Relaxed structures from a DFT study of Mn on Ga's site in GaAl7N8 (Cm)

They can include metastable forms and reference structures, such as a clean host or a free molecule. Learned potentials proposed many of the starting structures, and made any amorphous part.

A periodic cell (Al28Ga3MnN32, charge +4), relaxed in r2SCAN with forces of up to 0.19 eV/Å left:
64
Lattice="-5.0094 -6.2314 -5.3961 5.0094 -6.2314 5.3961 -5.0098 -6.2314 5.3975" pbc="T T T"
Al -5.035 -7.768 -2.619
N -4.392 -9.334 -1.855
Al -7.517 -9.354 -1.8
Al -2.501 -9.337 -1.812
N -4.404 -6.23 -1.79
Al -2.5 -6.231 -1.801
Al -2.501 -3.123 -1.81
N -6.869 -12.461 0.002
N -6.977 -9.357 0.002
Ga -5.006 -9.344 -0.009
N -1.902 -9.337 -0.008
N -1.95 -6.23 -0.005
Ga -0.006 -6.231 0
N -1.902 -3.122 -0.005
N 0.548 -11.027 0.821
N 0.545 -1.429 0.819
Al -7.408 -10.923 0.896
N -4.362 -10.938 0.907
Al -2.5 -10.816 0.948
N -4.399 -7.75 0.938
Al -2.504 -7.769 0.908
N 0.613 -7.84 0.929
Al -2.505 -4.691 0.908
N 0.611 -4.621 0.927
N -6.921 -14.015 2.683
Al -5.003 -13.997 2.693
N -1.893 -14.021 2.703
N -6.921 -10.908 2.686
Al -5.003 -10.925 2.691
N -1.893 -10.901 2.702
Al -5.04 -7.868 2.675
N -1.915 -7.781 2.708
Al 0.003 -7.795 2.7
N -1.915 -4.679 2.708
Al 0.004 -4.665 2.7
Al -0.025 -10.923 2.779
N 0.618 -9.357 3.541
Al 2.495 -6.229 3.493
N -4.409 -15.566 3.59
N -4.394 -12.461 3.565
Al -2.505 -12.461 3.605
N -4.409 -9.358 3.59
Al -2.507 -9.337 3.597
Al -2.38 -6.23 3.614
N 0.622 -6.23 3.595
N -4.452 -6.23 3.75
Al -5.037 -15.512 5.342
Al -5.037 -9.41 5.342
N -1.91 -12.462 5.397
Al -0.009 -12.461 5.415
N -1.969 -9.333 5.399
Ga 0.002 -9.348 5.387
Mn -4.999 -6.225 5.391
Al 0.044 -6.229 5.386
N 3.284 -6.231 5.392
Al -2.504 -14.015 6.287
Al -2.505 -10.908 6.285
N 0.609 -10.941 6.335
Al 2.506 -7.875 6.346
Al -2.405 -7.767 6.29
N 0.644 -7.753 6.303
N -1.896 -14.023 8.099
N -1.897 -10.9 8.096
Al -0.031 -10.824 8.072

A periodic cell (Al28Ga3MnN32, charge +4, atomic moments summing to 1.8 μB), relaxed in r2SCAN with forces of up to 0.12 eV/Å left:
64
Lattice="-5.0094 -6.2314 -5.3961 5.0094 -6.2314 5.3961 -5.0098 -6.2314 5.3975" pbc="T T T"
Al -5.026 -7.767 -2.642
N -4.395 -9.33 -1.854
Al -7.514 -9.354 -1.802
Al -2.495 -9.341 -1.811
N -4.411 -6.23 -1.789
Al -2.496 -6.23 -1.813
Al -2.495 -3.118 -1.81
N -6.881 -12.461 0.005
N -6.98 -9.354 0.006
Ga -5.002 -9.345 -0.008
N -1.904 -9.341 -0.006
Al -5.01 -6.23 0.01
N -1.964 -6.23 -0.003
N -1.904 -3.118 -0.006
N 0.553 -10.992 0.832
N 0.552 -1.468 0.832
Al -7.434 -10.925 0.899
N -4.365 -10.938 0.906
Al -2.492 -10.843 0.937
Al -2.493 -7.788 0.916
N 0.6 -7.837 0.921
N -4.402 -7.747 0.937
Al -2.494 -4.672 0.915
N 0.6 -4.623 0.921
N -6.919 -14.016 2.689
Al -5.001 -14.009 2.685
N -1.897 -14.019 2.704
N -6.919 -10.906 2.69
Al -5.001 -10.913 2.686
N -1.897 -10.903 2.704
Al -5.035 -7.841 2.69
N -1.909 -7.783 2.707
Al 0.008 -7.789 2.707
N -1.909 -4.676 2.707
Al 0.008 -4.67 2.708
Al -0.016 -10.924 2.754
N 0.614 -9.36 3.542
Al 2.51 -6.229 3.524
N -4.411 -15.57 3.587
N -4.403 -12.461 3.566
Al -2.495 -12.461 3.604
N -4.41 -9.352 3.587
Al -2.504 -9.337 3.595
Al -2.414 -6.229 3.616
N 0.623 -6.23 3.597
N -4.418 -6.23 3.71
Al -5.03 -15.541 5.348
Al -5.03 -9.382 5.348
Ga -4.997 -12.462 5.399
N -1.914 -12.461 5.398
N -1.971 -9.336 5.402
Ga 0.008 -9.346 5.388
Mn -5 -6.23 5.392
Al 0.029 -6.229 5.385
N 3.241 -6.229 5.387
Al -2.497 -14.015 6.296
Al -2.497 -10.907 6.295
N 0.607 -10.945 6.333
Al -2.425 -7.765 6.295
N 0.644 -7.752 6.301
Al 2.517 -7.847 6.333
N -1.902 -14.023 8.094
N -1.902 -10.899 8.093
Al -0.025 -10.85 8.086

A periodic cell (Al28Ga3MnN32, charge +2, atomic moments summing to 1.9 μB), relaxed in r2SCAN:
64
Lattice="-5.0094 -6.2314 -5.3961 5.0094 -6.2314 5.3961 -5.0098 -6.2314 5.3975" pbc="T T T"
Al -5.029 -7.768 -2.652
N -4.388 -9.333 -1.854
Al -2.494 -9.335 -1.811
N -4.411 -6.229 -1.791
Al -2.505 -6.23 -1.8
Al -2.494 -3.124 -1.809
N -6.971 -9.355 0.001
Ga -5.005 -9.343 -0.004
N -1.904 -9.334 -0.005
N -1.952 -6.23 -0.004
Ga -0.005 -6.23 -0.003
N -1.904 -3.125 -0.004
N 0.576 -10.969 0.858
Al -7.455 -10.919 0.895
N -4.363 -10.941 0.905
Al -2.483 -10.855 0.925
Al -2.502 -7.777 0.907
N 0.613 -7.837 0.925
N -4.398 -7.75 0.94
Al -2.502 -4.682 0.908
N 0.612 -4.623 0.925
N 0.575 -1.491 0.859
N -6.914 -14.011 2.685
Al -5 -14.003 2.689
N -1.896 -14.021 2.704
N -6.914 -10.91 2.686
Al -4.999 -10.919 2.689
N -1.896 -10.9 2.704
Al -0.019 -10.923 2.742
Al -5.03 -7.837 2.696
N -1.907 -7.784 2.707
Al 0.005 -7.792 2.702
N -1.907 -4.676 2.708
Al 0.004 -4.668 2.703
N 0.621 -9.359 3.542
Al 2.513 -6.23 3.538
N -4.414 -15.565 3.588
Al -2.511 -15.578 3.593
N -4.388 -12.461 3.559
Al -2.499 -12.46 3.604
N -4.414 -9.358 3.588
Al -2.511 -9.344 3.593
Al -2.434 -6.23 3.609
N 0.622 -6.23 3.598
N -4.423 -6.229 3.672
Al -5.029 -15.542 5.356
N -1.907 -12.461 5.401
Al -0.002 -12.462 5.41
Al -5.028 -9.381 5.356
N -1.962 -9.336 5.397
Ga 0.003 -9.348 5.392
Mn -4.994 -6.23 5.392
N -1.876 -6.229 5.396
Al 0.027 -6.23 5.389
N 3.202 -6.23 5.393
Al -2.502 -14.018 6.295
Al -2.503 -10.904 6.295
N 0.612 -10.942 6.336
Al -2.448 -7.772 6.29
N 0.645 -7.75 6.302
Al 2.525 -7.835 6.322
N -1.898 -14.023 8.096
N -1.899 -10.899 8.096
Al -0.022 -10.854 8.091

A periodic cell (Al28Ga3MnN32, atomic moments summing to 3.7 μB), relaxed in r2SCAN with forces of up to 0.11 eV/Å left:
64
Lattice="-5.0094 -6.2314 -5.3961 5.0094 -6.2314 5.3961 -5.0098 -6.2314 5.3975" pbc="T T T"
Al -5.007 -7.795 -2.682
N -4.38 -9.354 -1.831
Al -2.486 -9.344 -1.804
N -4.413 -6.23 -1.802
Al -2.51 -6.23 -1.809
Al -2.487 -3.116 -1.804
N -6.932 -12.461 0.001
Al -5.013 -12.461 0.001
Ga -5.008 -9.354 -0.002
N -6.963 -9.348 -0.001
N -1.897 -9.34 -0.002
Al -4.998 -6.229 0
N -1.956 -6.231 -0.008
N -1.899 -3.121 -0.002
Al -7.522 -10.898 0.908
N -4.379 -10.944 0.918
Al -2.481 -10.885 0.914
N 0.607 -10.821 0.946
N -4.392 -7.764 0.908
Al -2.5 -7.789 0.901
N 0.618 -7.805 0.921
Al -2.501 -4.673 0.9
N 0.618 -4.654 0.921
N 0.598 -1.634 0.946
N -6.904 -14.015 2.696
Al -4.999 -14.013 2.698
N -1.896 -14.026 2.709
N -6.902 -10.908 2.696
Al -4.998 -10.909 2.698
N -1.894 -10.896 2.708
Al 0.006 -10.894 2.711
Al -5.005 -7.793 2.687
N -1.894 -7.789 2.698
Al 0.01 -7.786 2.7
N -1.893 -4.669 2.697
Al 0.011 -4.671 2.7
N -4.389 -6.227 3.496
N -4.414 -15.572 3.59
Al -2.511 -15.581 3.594
N -4.381 -12.461 3.557
Al -2.485 -12.461 3.597
N -4.415 -9.349 3.591
Al -2.511 -9.341 3.593
N 0.629 -9.335 3.566
Al -2.495 -6.228 3.583
N 0.608 -6.229 3.604
Al 2.516 -6.231 3.571
Al -4.999 -15.561 5.395
Ga -5.013 -12.461 5.391
N -1.896 -12.461 5.397
Al -5.003 -9.363 5.394
N -1.957 -9.341 5.396
Ga 0 -9.338 5.394
Mn -5.005 -6.235 5.391
N 3.094 -6.236 5.395
Al -2.499 -14.015 6.297
Al -2.5 -10.907 6.297
N 0.616 -10.926 6.304
Al -2.512 -7.79 6.305
Al 2.526 -7.809 6.311
N 0.628 -7.748 6.314
N -1.896 -14.021 8.091
N -1.896 -10.902 8.092
Al 0.005 -10.896 8.083

A periodic cell (Al28Ga3MnN32, charge -2, atomic moments summing to 3.9 μB), relaxed in r2SCAN with forces of up to 0.12 eV/Å left:
64
Lattice="-5.0094 -6.2314 -5.3961 5.0094 -6.2314 5.3961 -5.0098 -6.2314 5.3975" pbc="T T T"
Al -4.985 -7.781 -2.723
N -4.381 -9.351 -1.841
Al -7.498 -9.335 -1.81
Al -2.49 -9.348 -1.805
N -4.413 -6.231 -1.77
Al -2.512 -6.227 -1.796
Al -2.483 -3.115 -1.789
N -6.877 -12.46 0.003
Ga -5.003 -9.351 -0.015
N -6.943 -9.346 -0.009
N -1.94 -9.326 0.004
Ga -0.007 -6.255 -0.006
N -1.965 -6.224 0.008
N -1.903 -3.12 0.013
Al -7.487 -10.906 0.922
N -4.408 -10.926 0.931
Al -2.5 -10.909 0.885
N 0.602 -7.852 0.885
N -4.4 -7.772 0.899
Al -2.507 -7.789 0.909
Al -2.522 -4.666 0.924
N 0.607 -4.661 0.895
N 0.636 -1.64 0.95
N 0.715 -10.778 1.054
N -6.901 -14.007 2.708
Al -5.001 -14.007 2.699
N -1.877 -14.014 2.7
N -6.877 -10.909 2.73
Al -4.992 -10.904 2.71
N -1.889 -10.898 2.699
Al 0.024 -10.895 2.725
Al -4.992 -7.795 2.687
N -1.865 -7.813 2.688
Al 0.021 -7.815 2.673
N -1.871 -4.658 2.698
Al 0.018 -4.668 2.68
N -4.279 -6.29 3.405
N -4.363 -15.52 3.563
N -4.372 -12.456 3.557
Al -2.476 -12.463 3.586
N -4.409 -9.353 3.593
Al -2.506 -9.342 3.586
N 0.635 -9.335 3.601
Al -2.457 -6.242 3.585
N 0.578 -6.239 3.56
Al 2.492 -6.222 3.592
Mn -5.077 -18.485 5.265
Al -5.024 -15.714 5.344
N -1.906 -12.469 5.395
Al 0.005 -12.453 5.429
Ga -0.009 -9.35 5.426
Al -4.994 -9.322 5.408
N -1.958 -9.345 5.385
Al 0.044 -6.235 5.387
N 2.885 -6.249 5.393
Al -2.519 -14.035 6.293
Al -2.513 -10.905 6.284
Al -2.532 -7.775 6.294
N 0.602 -7.763 6.327
Al 2.505 -7.79 6.304
N 0.593 -10.927 6.358
N -1.898 -14.021 8.091
N -1.938 -10.901 8.065
Al -0.018 -10.923 8.234

A periodic cell (Al28Ga3MnN32, charge -4, atomic moments summing to 2.6 μB), relaxed in r2SCAN with forces of up to 0.25 eV/Å left:
64
Lattice="-5.0094 -6.2314 -5.3961 5.0094 -6.2314 5.3961 -5.0098 -6.2314 5.3975" pbc="T T T"
Al -4.984 -7.774 -2.704
Al -7.501 -9.368 -1.823
N -4.386 -9.323 -1.798
Al -2.505 -9.33 -1.801
Al -2.523 -6.23 -1.783
Al -2.505 -3.129 -1.8
N -4.423 -6.23 -1.743
N -6.786 -12.461 0.031
N -6.962 -9.372 -0.03
Ga -5.021 -9.317 0.038
N -1.955 -9.316 0.016
N -1.983 -6.23 0.019
Ga -0.023 -6.23 -0.011
N -1.954 -3.145 0.016
N -2.222 -12.461 0.096
N 0.576 -7.857 0.839
N 0.576 -4.604 0.838
Al -7.521 -10.937 0.903
N -4.408 -10.899 0.943
Al -2.509 -10.883 0.918
N 0.672 -10.852 1.001
Al -2.537 -7.78 0.951
N -4.436 -7.749 0.988
Al -2.537 -4.681 0.952
N 0.672 -1.608 1
N -6.894 -13.994 2.726
Al -5.002 -14.028 2.706
N -1.879 -14.025 2.713
N -6.893 -10.928 2.727
Al -5.002 -10.894 2.706
N -1.879 -10.896 2.713
Al 0.025 -10.917 2.693
N -1.785 -7.823 2.678
Al 0.098 -7.814 2.662
N -1.785 -4.636 2.678
Al 0.098 -4.645 2.662
Al -5.083 -7.687 2.917
N -4.024 -6.23 3.416
N -4.38 -12.461 3.543
N 0.63 -6.229 3.549
N -4.37 -15.544 3.561
Al -2.484 -12.461 3.577
N -4.37 -9.378 3.562
N 0.623 -9.368 3.598
Al -2.492 -9.322 3.573
Al -2.273 -6.23 3.599
Al 2.686 -6.23 3.606
Al -5.041 -15.755 5.332
Al -5.04 -9.17 5.334
N -1.929 -12.461 5.385
Ga -0.012 -9.374 5.433
N -1.953 -9.318 5.367
Al 0.145 -6.23 5.39
Al -0.013 -12.461 5.467
Al -2.555 -14.055 6.246
Al -2.555 -10.867 6.246
Al -2.512 -7.753 6.298
N 0.601 -7.792 6.339
Al 2.501 -7.809 6.314
N 0.574 -10.941 6.384
N -2.02 -14.101 8.003
N -2.02 -10.821 8.003
Al -0.073 -11.003 8.312
Mn -0.251 -12.461 10.354

A periodic cell (Al28Ga3MnN32, charge -3, atomic moments summing to 3.1 μB), relaxed in r2SCAN with forces of up to 0.30 eV/Å left:
64
Lattice="-5.0094 -6.2314 -5.3961 5.0094 -6.2314 5.3961 -5.0098 -6.2314 5.3975" pbc="T T T"
Al -4.99 -7.778 -2.726
Al -7.503 -9.355 -1.813
N -4.383 -9.333 -1.823
Al -2.499 -9.334 -1.806
N -4.424 -6.229 -1.768
Al -2.525 -6.226 -1.791
Al -2.497 -3.122 -1.798
N -6.816 -12.459 0.02
Al -4.891 -12.461 0.002
N -6.958 -9.365 -0.019
Ga -5.018 -9.335 0.004
N -1.948 -9.317 0.01
Ga -0.016 -6.257 -0.011
N -1.974 -6.222 0.011
N -1.918 -3.119 0.013
Al 0.004 -3.075 0.005
N -2.209 -12.468 0.109
Al -7.521 -10.928 0.908
N -4.413 -10.896 0.949
Al -2.511 -10.884 0.924
N 0.592 -7.86 0.867
N -4.413 -7.759 0.93
Al -2.515 -7.779 0.928
Al -2.526 -4.668 0.939
N 0.6 -4.66 0.876
N 0.671 -10.841 1.003
N 0.633 -1.636 0.952
N -6.91 -13.994 2.713
Al -5.013 -14.016 2.706
N -1.882 -14.023 2.72
N -6.897 -10.918 2.727
Al -5.011 -10.885 2.712
N -1.894 -10.882 2.724
Al 0.018 -10.904 2.694
N -1.812 -7.817 2.68
Al 0.074 -7.81 2.676
Al 0.079 -4.668 2.684
N -1.81 -4.64 2.685
Al -5.024 -7.717 2.751
N -4.1 -6.27 3.396
N -4.383 -12.449 3.548
N -4.373 -15.533 3.564
Al -2.485 -12.46 3.584
N 0.63 -9.355 3.599
N -4.416 -9.332 3.591
Al -2.508 -9.316 3.585
Al -2.326 -6.23 3.594
N 0.641 -6.238 3.564
Al 2.663 -6.223 3.636
Al -5.034 -15.739 5.34
N -1.916 -12.467 5.393
Al -0.002 -12.453 5.435
Ga -0.02 -9.365 5.429
N -1.966 -9.329 5.375
Al -2.535 -14.051 6.271
Al -2.526 -10.888 6.269
Al -2.535 -7.757 6.289
N 0.59 -7.789 6.341
Al 2.485 -7.804 6.334
N 0.585 -10.935 6.371
N -1.937 -14.075 8.042
N -1.979 -10.845 8.028
Al -0.051 -10.971 8.28
Mn -0.224 -12.363 10.41

A periodic cell (Al28Ga3MnN32, charge -1, atomic moments summing to 4.5 μB), relaxed in r2SCAN with forces of up to 0.11 eV/Å left:
64
Lattice="-5.0094 -6.2314 -5.3961 5.0094 -6.2314 5.3961 -5.0098 -6.2314 5.3975" pbc="T T T"
Al -4.996 -7.801 -2.699
N -4.376 -9.359 -1.826
Al -2.483 -9.35 -1.8
N -4.414 -6.23 -1.801
Al -2.512 -6.23 -1.807
Al -2.482 -3.109 -1.8
N -6.899 -12.461 0.002
Al -4.985 -12.461 0.003
Ga -5.014 -9.351 -0.003
N -6.96 -9.341 -0.007
N -1.897 -9.345 0.003
Al -4.995 -6.23 -0.001
N -1.957 -6.23 -0.004
N -1.897 -3.114 0.003
Al -7.516 -10.902 0.908
N -4.408 -10.925 0.933
Al -2.508 -10.905 0.902
N -4.392 -7.765 0.901
Al -2.5 -7.793 0.903
N 0.619 -7.802 0.915
Al -2.5 -4.666 0.902
N 0.619 -4.658 0.915
N 0.652 -10.783 0.974
N 0.652 -1.676 0.973
N -6.898 -14.015 2.711
Al -5.004 -14.02 2.706
N -1.895 -14.025 2.702
N -6.898 -10.907 2.711
Al -5.004 -10.903 2.706
N -1.894 -10.897 2.702
Al 0.013 -10.89 2.698
Al -4.995 -7.778 2.691
N -1.886 -7.8 2.693
Al 0.009 -7.791 2.694
N -1.886 -4.659 2.693
Al 0.009 -4.669 2.694
N -4.339 -6.23 3.446
N -4.413 -15.577 3.593
Al -2.509 -15.578 3.59
N -4.376 -12.461 3.556
Al -2.479 -12.461 3.59
N -4.413 -9.345 3.593
Al -2.509 -9.344 3.59
N 0.633 -9.331 3.571
Al -2.486 -6.23 3.586
N 0.581 -6.23 3.581
Al 2.491 -6.229 3.593
Al -4.993 -15.579 5.406
Ga -5.012 -12.461 5.39
N -1.895 -12.461 5.395
Al -4.992 -9.344 5.406
N -1.949 -9.35 5.389
Ga -0.003 -9.341 5.394
N 2.928 -6.229 5.391
Mn 4.993 -6.23 5.385
Al -2.499 -14.016 6.297
Al -2.499 -10.906 6.297
N 0.618 -10.926 6.298
Al -2.506 -7.788 6.304
N 0.602 -7.765 6.329
Al 2.502 -7.786 6.297
N -1.895 -14.015 8.09
N -1.895 -10.907 8.09
Al 0.014 -10.914 8.088

A periodic cell (Al28Ga3MnN32, charge +1, atomic moments summing to 2.8 μB), relaxed in r2SCAN with forces of up to 0.12 eV/Å left:
64
Lattice="-5.0094 -6.2314 -5.3961 5.0094 -6.2314 5.3961 -5.0098 -6.2314 5.3975" pbc="T T T"
Al -5.019 -7.778 -2.656
N -4.384 -9.344 -1.842
Al -2.489 -9.343 -1.807
N -4.412 -6.23 -1.787
Al -2.507 -6.23 -1.801
Al -2.49 -3.117 -1.808
N -6.975 -9.359 0.003
Ga -5.01 -9.355 -0.004
N -1.9 -9.345 -0.002
Al -5.005 -6.23 0.01
N -1.953 -6.23 -0.003
Ga -0.005 -6.23 -0.002
N -1.9 -3.114 -0.003
Al -7.49 -10.918 0.907
N -4.373 -10.946 0.915
Al -2.481 -10.879 0.921
N 0.583 -10.931 0.928
N -4.394 -7.764 0.911
Al -2.5 -7.787 0.902
N 0.614 -7.832 0.921
Al -2.5 -4.673 0.901
N 0.614 -4.628 0.921
N 0.583 -1.53 0.929
N -6.907 -14.013 2.695
Al -4.998 -14.011 2.699
N -1.899 -14.022 2.711
N -6.907 -10.909 2.694
Al -4.998 -10.911 2.699
N -1.899 -10.9 2.711
Al -0.01 -10.914 2.74
Al -5.018 -7.808 2.676
N -1.899 -7.787 2.7
Al 0.008 -7.789 2.702
N -1.898 -4.671 2.7
Al 0.009 -4.67 2.702
N -4.413 -6.229 3.54
N -4.416 -15.579 3.59
Al -2.512 -15.583 3.593
N -4.386 -12.461 3.562
Al -2.495 -12.461 3.606
N -4.417 -9.343 3.59
Al -2.513 -9.339 3.592
N 0.625 -9.348 3.553
Al -2.476 -6.229 3.584
N 0.622 -6.23 3.599
Al 2.526 -6.229 3.56
Al -5.016 -15.568 5.376
N -1.904 -12.461 5.403
Al -5.017 -9.355 5.377
N -1.966 -9.331 5.398
Ga -0.001 -9.337 5.391
Mn -4.967 -6.23 5.374
N -1.903 -6.23 5.389
Al 0.012 -6.23 5.389
N 3.167 -6.23 5.39
Al -2.502 -14.02 6.296
Al -2.502 -10.902 6.296
N 0.615 -10.926 6.307
Al -2.48 -7.773 6.305
Al 2.528 -7.812 6.317
N 0.637 -7.746 6.31
N -1.898 -14.022 8.089
N -1.897 -10.899 8.089
Al -0.008 -10.883 8.072

A periodic cell (Al28Ga3MnN32, charge +3, atomic moments summing to 1.1 μB), relaxed in r2SCAN with forces of up to 0.21 eV/Å left:
64
Lattice="-5.0094 -6.2314 -5.3961 5.0094 -6.2314 5.3961 -5.0098 -6.2314 5.3975" pbc="T T T"
Al -5.032 -7.766 -2.64
N -4.394 -9.331 -1.856
Al -2.501 -9.337 -1.815
N -4.415 -6.228 -1.793
Al -2.51 -6.229 -1.8
Al -2.505 -3.118 -1.813
N -6.881 -12.459 0.004
N -6.98 -9.357 0.001
Ga -5.009 -9.34 -0.009
N -1.909 -9.336 -0.008
N -1.954 -6.227 -0.007
Ga -0.009 -6.228 -0.002
N -1.911 -3.119 -0.008
N 0.544 -10.988 0.833
N 0.555 -1.468 0.828
Al -7.44 -10.921 0.895
N -4.369 -10.939 0.907
Al -2.496 -10.838 0.937
Al -2.506 -7.769 0.909
N 0.607 -7.836 0.922
N -4.402 -7.749 0.939
Al -2.505 -4.685 0.909
N 0.609 -4.62 0.921
N -6.921 -14.011 2.685
Al -5.008 -13.999 2.69
N -1.896 -14.022 2.704
N -6.926 -10.907 2.684
Al -5.011 -10.92 2.691
N -1.899 -10.898 2.702
Al -5.044 -7.844 2.686
N -1.913 -7.779 2.707
Al 0.001 -7.788 2.698
N -1.91 -4.676 2.705
Al 0.001 -4.666 2.697
Al -0.024 -10.923 2.757
N 0.611 -9.356 3.541
Al 2.505 -6.226 3.519
N -4.415 -15.564 3.586
Al -2.512 -15.585 3.592
N -4.394 -12.458 3.559
Al -2.506 -12.461 3.605
N -4.417 -9.354 3.587
Al -2.513 -9.333 3.594
Al -2.419 -6.226 3.614
N 0.621 -6.227 3.595
N -4.421 -6.233 3.708
Al -5.035 -15.528 5.349
N -1.912 -12.46 5.398
Al -0.01 -12.46 5.408
Al -5.038 -9.389 5.352
N -1.969 -9.331 5.397
Ga 0.002 -9.347 5.391
Mn -5.003 -6.228 5.39
Al 0.03 -6.228 5.383
N 3.232 -6.229 5.388
Al -2.509 -14.015 6.292
Al -2.509 -10.905 6.292
N 0.608 -10.942 6.336
Al -2.431 -7.766 6.293
Al 2.516 -7.848 6.336
N 0.643 -7.748 6.303
N -1.905 -14.021 8.094
N -1.901 -10.898 8.093
Al -0.031 -10.842 8.082

A periodic cell (Al56Ga7MnN64, charge +2, atomic moments summing to 1.9 μB), relaxed in r2SCAN:
128
Lattice="-10.0192 -6.2314 0.0014 10.0192 -6.2314 -0.0014 -0.0004 -6.2314 10.7936" pbc="T T T"
N 3.046 -9.351 0.001
N -6.89 -6.232 0.003
Al -4.971 -6.231 0.001
N 3.111 -6.231 0.002
Al 5.011 -6.231 0.001
N 8.227 -6.232 -0.001
N -1.897 -3.119 -0.001
N 3.046 -3.112 0.001
N 0.585 -10.975 0.865
Al -2.482 -10.863 0.93
Al 2.573 -10.918 0.902
Al -7.447 -7.776 0.904
N -4.395 -7.763 0.926
Al -2.501 -7.785 0.913
N 0.616 -7.837 0.924
Al 2.511 -7.784 0.91
Al 7.538 -7.832 0.929
N 5.658 -7.744 0.914
N -4.395 -4.699 0.925
Al -2.501 -4.678 0.913
Al 2.511 -4.679 0.91
N 5.658 -4.717 0.914
N 0.616 -4.626 0.924
N 0.585 -1.488 0.866
Al -0.01 -14.009 2.747
Al -4.997 -10.91 2.703
N -1.888 -10.902 2.705
Al -0.009 -10.917 2.747
N 3.106 -10.912 2.694
N -6.913 -7.783 2.696
Al -4.999 -7.788 2.708
N -1.896 -7.793 2.701
Al 0.001 -7.788 2.704
N 3.123 -7.786 2.695
Al 5.022 -7.784 2.702
N 8.131 -7.793 2.704
Al -4.999 -4.674 2.708
N -1.896 -4.67 2.701
Al 0 -4.675 2.704
N 3.123 -4.678 2.695
N 0.636 -9.353 3.542
N 0.636 -3.11 3.542
Al -2.49 -12.463 3.611
N 0.602 -12.463 3.601
Al 2.508 -12.463 3.603
Al -7.482 -9.351 3.598
Al 7.509 -9.356 3.601
N -4.411 -9.349 3.595
Al -2.51 -9.338 3.602
Al 2.537 -9.344 3.597
N 5.608 -9.345 3.594
N -4.382 -6.231 3.56
Al -2.484 -6.232 3.6
N 0.602 -6.231 3.596
Al 2.51 -6.232 3.592
N 5.645 -6.231 3.559
Ga -5.007 -12.462 5.396
N -1.891 -12.463 5.401
Al 0.013 -12.462 5.411
N 3.063 -12.463 5.395
Ga -10.014 -9.345 5.397
N -6.907 -9.348 5.4
Al -4.999 -9.347 5.399
N -1.945 -9.35 5.396
Ga 0.005 -9.349 5.396
N 3.112 -9.347 5.399
Al 5.02 -9.346 5.398
N 8.075 -9.345 5.395
Ga -5.004 -6.231 5.399
N -1.897 -6.231 5.401
Al 0.006 -6.232 5.395
N 3.058 -6.232 5.395
Al -2.499 -14.016 6.303
N 0.624 -13.992 6.319
Al 2.519 -14.023 6.303
Al -7.5 -10.903 6.3
N -4.393 -10.872 6.321
Al -2.499 -10.91 6.303
N 0.624 -10.933 6.319
Al 2.519 -10.903 6.303
N 5.632 -10.872 6.322
Al 7.521 -10.906 6.291
N -4.387 -7.821 6.323
Al -2.498 -7.788 6.292
Al 2.519 -7.791 6.298
N 5.626 -7.822 6.319
N 0.622 -7.747 6.334
N 0.622 -4.716 6.334
Al -0.014 -17.091 8.088
Al -5.001 -14.022 8.094
N -1.892 -14.016 8.098
Al 0.005 -14.01 8.091
N 3.124 -14.022 8.1
N -6.916 -10.905 8.104
Al -5.001 -10.903 8.094
N -1.892 -10.91 8.098
Al 0.006 -10.916 8.091
N 3.124 -10.905 8.1
Al 5.023 -10.904 8.098
N 8.127 -10.902 8.098
Al -4.996 -7.789 8.099
N -1.892 -7.792 8.099
Al -0.014 -7.835 8.087
N 3.103 -7.79 8.103
Al 7.526 -12.463 8.943
Al -2.496 -15.567 8.988
N 0.6 -15.574 8.993
Al 2.506 -15.57 8.986
Al -7.435 -12.463 9.005
N -4.42 -12.463 8.992
Al -2.513 -12.463 8.985
N 0.628 -12.463 8.961
Al 2.524 -12.463 8.991
N 5.638 -12.463 9.01
Al -2.496 -9.359 8.988
N 0.6 -9.351 8.993
Al 2.506 -9.356 8.985
N -4.387 -9.348 8.96
N 5.632 -9.346 8.959
N 0.592 -6.231 9.072
N -1.897 -15.576 10.793
Al -0.011 -15.548 10.761
Mn -9.989 -12.463 10.793
N -1.958 -12.463 10.79
Ga -0.005 -12.463 10.79
Al -0.011 -9.378 10.761
Ga 5.015 -9.352 10.791
Ga -5.004 -9.341 10.792
